{"compound": "HfMn2Ga5", "space_group": "I4/mmm, tetragonal", "system": "(116) slab", "method": "DFT (r2SCAN)", "surface energy per unit area [J/m²]": 1.2}
{"compound": "chalcopyrite MgSnAs2", "system": "(101) slab", "method": "DFT (r2SCAN)", "surface energy per unit area [J/m²]": 0.7}
{"compound": "TiFePt2", "space_group": "I4/mmm, tetragonal", "system": "(102) slab", "method": "DFT (r2SCAN)", "surface energy per unit area [J/m²]": 2.4}
{"compound": "GdFeAl4", "space_group": "Pmma, orthorhombic", "system": "(211) slab", "method": "DFT (r2SCAN)", "surface energy per unit area [J/m²]": 1.4}